## RbNaAuAs (Ama2)
HSE06 results
calculated smallest direct gap: 1.634 eV

## Cd3HgS2Se2 (R3m), +3% isotropic strain within the (10-10) plane
PET-MAD-S 1.6 (machine-learned potential) results
volume: 28.0 Å³/atom

## Al4N3P (I-42m)
PBEsol results
hole mass (harmonic mean over directions): 0.758 m_e
shear modulus (Hill average): 86.22 GPa
Young's modulus (Hill average): 218.7 GPa
elastic constant C11: 245.7 GPa
elastic constant C12: 118.7 GPa

## B3 AlAs, [110] axis strained uniaxially by +1.5%
PBEsol results
static dielectric constant: 11.6
experiment: unstrained AlAs (zincblende, F-43m): static permittivity 10.06